Calculated properties

KPm$_2$AgS$_4$ [Cmcm, No. 63] by r2SCAN+rVV10 => mean electron mass 0.75 electron masses
MoMnNi$_6$ [P4/mmm, No. 123] by r2SCAN => plasma frequency 2.09 eV, rms Fermi velocity 2.51 ×10⁵ m/s, resistivity times mean free path 35.0 ×10⁻¹⁶ Ω m², lowest plasma frequency 1.34 eV, highest plasma frequency 2.37 eV, resistivity times mean free path along best axis 26.2 ×10⁻¹⁶ Ω m²
SrCa4Ga2 [P21/m] by r2SCAN => calculated band gap 0.00 eV
AgGa$_3$Al$_6$ [Cmc2$_1$, No. 36] by r2SCAN => states at the Fermi level per eV per atom of its element (Ag 4d) 0.056, states at the Fermi level per eV per atom of its element (Ga 4s) 0.074, states at the Fermi level per eV per atom of its element (Ga 4p) 0.30, states at the Fermi level per eV per atom of its element (Al 3p) 0.24
BaMn$_3$(CO$_3$)$_4$ [R32, No. 155] by r2SCAN+U => Curie Weiss temperature -13 K
Tl₂ThI₄Br₂ [C2/m] by r2SCAN+rVV10 => field gradient Vzz (Tl) -3.97 ×10²¹ V/m², field gradient's asymmetry (Tl) 0.23, field gradient Vzz (Th) -17.4 ×10²¹ V/m², field gradient's asymmetry (Th) 0.40, quadrupole coupling size (Th) 1311 MHz, highest NQR line (Th) 382 MHz
MgAuO$_2$ [Cmmm, No. 65] by r2SCAN => reflectance (450 nm) 25 %, reflectance (550 nm) 24 %, reflectance (633 nm) 20 %, reflectance (650 nm) 20 %
CaAl$_4$Si$_2$O$_{10}$(OH)$_2$ [Cc, No. 9] by r2SCAN => electron mass (at 7° from the normal to the ab plane) 0.46 m_e, electron mass (across that direction) 0.44 m_e
Fe2VO3(PO4) [Cm] by HSE06 => calculated least direct gap 1.90 eV
Mg$_2$Mn$_3$O$_8$ [Pmn2$_1$, No. 31] by r2SCAN+U => bulk modulus 157 GPa
potassium thioantimonate [I$\bar{4}$3m, No. 217] by r2SCAN+rVV10 => mean electron mass 0.83 electron masses
RbAlUS$_4$ [P$\bar{1}$, No. 2] by r2SCAN+rVV10 => site moments (U) 1.92 μB